Calculations on a 2D sheet of BiCl3 (bismuth(III) chloride) with r²SCAN yield an avg. NN distance rNN of 2.734 Å, a thickness between the outermost atoms of 3.100 Å, a cell parameter a of 7.025 Å and an average distance between Cl and its 2 nearest neighbours of 2.734 Å. Calculations on Li2GaAlO4(010) surface (C2/m, no. 12) (film thickness 7.2 Å) with LDA yield a calculated band gap Eg of 2.5 eV. Calculations on Mn2BiSbSe4I2 (Cm, no. 8) with SCAN yield an orientationally averaged effective hole mass (harmonic average) of 0.713 m_e and a largest single-site spin moment (m_max) of 4.405 μ_B. With PBE, we obtain for lutetium on the zirconium site in tetragonal zirconium oxide sulfide (sublattice concentration 1/8) (remark: doubtful: it includes the strain energy of another functional's geometry) an energy of substitution of 0.6 eV. With PBE+D3(BJ), we obtain for a neutral vacant tungsten site (site 1 of 2) in MoW3S8 (Imm2, no. 44) (24-site supercell, all Δμ = 0 relative to the elemental phases) an E_f of 6.7 eV. With PET-MAD-S 1.6 (machine-learned potential), we obtain for MgCdSe2(11-20) surface (R3m, no. 160) (film thickness 10.8 Å) a surface energy per unit area of 0.5 J m-2. Calculations on Al (aluminium) with AM05 (remark: doubtful: the k-mesh, or the interpolation on it, may be too coarse) yield an electronic DOS in a window of about ±0.4 eV centered on the Fermi energy of 0.414 states/eV per atom. With r²SCAN, we obtain for the (010) surface plane of ZrO2 (zirconium(IV) oxide) (Pnma, no. 62) (film thickness 6.0 Å) a calculated band gap Eg of 5.5 eV. Measurements on bulk ZrO2 (phase not stated) find a band gap of 5.8 eV (indirect).